First-principles data

DFT-PBEsol gives titanium-site zirconium in RuTiBa2O6 in Fm-3m, #225 (substitution level 1/4) a substitution energy of -0.6 eV.
rVV10 gives sulfur-site bromine in alpha-tin monosulfide (+2.4% biaxial strain in the (100) plane, 1/16 doping) (remark: doubtful) a substitution energy of 0.3 eV.
DFT-PBEsol gives oxygen-site nitrogen in ZnMgO2 in R-3m, #166 (in-plane biaxial strain of -1.5%, (0001) orientation (pseudocubic {111}), 1-in-26 substitution) a substitution energy of 5.2 eV.
AM05 predicts that aluminum-site magnesium in AlGa3N2As2 in P3m1, #156 (substitution level 1/4) (remark: doubtful: it includes the strain energy of another functional's geometry) has a substitution energy of 0.7 eV.
DFT-r2SCAN predicts that titanium-site niobium in 1T-titanium diselenide in P-3m1, #164 (-3.6% biaxial strain in the (0001) plane, 1/9 doping) (remark: doubtful: it includes the strain energy of another functional's geometry) has a substitution energy of 1.1 eV.
DFT-PBEsol predicts that silicon-site gallium (site 4 of 4) in TaTiSi4 in C2, #5 (substitution level 1/20) (remark: doubtful: it includes the strain energy of another functional's geometry) has a substitution energy of -0.1 eV.
PET-OMat-S (machine-learned potential) predicts that barium-site rubidium in cubic perovskite barium zirconate (substitution level 1/8) has a substitution energy of 3.6 eV.
revPBE predicts that Te substituting for As in Tl3AsS3 in R3m (1 in 4) (remark: doubtful: it includes the strain energy of another functional's geometry) has a substitution energy of 1.5 eV.